compound  space group  case  theory  result
CdHe2SnF6  Fm-3m  -  r2SCAN  V/N 14.6 Å^3/atom
CuAl₂AsS₂  I4̄m2  keeping the CuAl₂AsSe₂ lattice  r2SCAN  wavenumber of the lowest-lying optical phonon at the Brillouin zone centre (negative if imaginary) 67.82 cm⁻¹